Task: estimate the SevenNet-l3i5 (machine-learned potential) result for CdZnSi₂Sb₂P₂ [C2].
Answer: isotropic shear modulus μ (Hill approximation) 21.81 GPa, Young's modulus (Voigt–Reuss–Hill average) 58.13 GPa, highest Γ-point phonon frequency of the simulation cell 424.3 cm⁻¹, mixing energy relative to CdZnSi₂P₄ and CdZnSi₂Sb₄ in the I4̄ structure 44.96 meV per atom, VRH Poisson's ratio 0.333 and longitudinal wave speed c_L in a polycrystal 4.368 km s⁻¹

Task: estimate the PBEsol result for LiLaTe₂ [R3̄m].
Answer: incompressibility 33 GPa

Q: What does LDA give for Zn₄S₂SeTe [I4̄2m]?
A: The lowest q = 0 optical phonon frequency ν_opt (minus sign if imaginary) is 74.88 cm⁻¹.

Task: estimate the PBEsol result for MoRu₃Si₂ [P4/mmm].
Answer: enthalpy of formation -0.5 eV atom⁻¹

Experimentally, unstrained CaSiO3 (wollastonite, P-1) has a refractive index of 1.632 (at 589 nm, single listed value).
Q: What does HSE06+BSE give for cubic calcium metasilicate perovskite ((110) in-plane biaxial strain of +3%)?
A: The n at 589 nm including e–h interaction is 1.957.

Task: estimate the optB86b-vdW result for Fr₂WOCl₅ [I4mm] (remark: doubtful: the average over energy may be far from the value at the Fermi level itself, and can even change the other way).
Answer: density of states within about 0.2 eV of the Fermi energy 0.511 states/eV per atom

Task: estimate the PBEsol result for GeCu2O4 [C2/c] (+2.4% uniaxial strain along [100], other dimensions held).
Answer: net spin moment 0.0 μB per atom

Task: estimate the LDA result for ordered Hf₀.₅Ti₀.₅S₂ [C2/c] (remark: doubtful: the gap is so narrow that the bands may be inverted).
Answer: hole eff. mass (directional harmonic avg.) 0.587 mₑ

Task: estimate the HSE06 result for K₂BaMo₂O₈ [R3̄m] (uniaxial [11̄00] strain of +1%).
Answer: calculated minimum direct energy gap 6.133 eV

Task: estimate the PET-OMat-S (machine-learned potential) result for Ni₂Ag₃ [R3̄m].
Answer: incompressibility 122 GPa

Q: What does PBEsol give for La2CuAuZn4SnGe [Amm2]?
A: The enthalpy of formation is -0.5 eV atom⁻¹.

Task: estimate the PET-MAD-S 1.6 (machine-learned potential) result for ScInN2 [R-3m].
Answer: cell volume per atom 12 Å³ per atom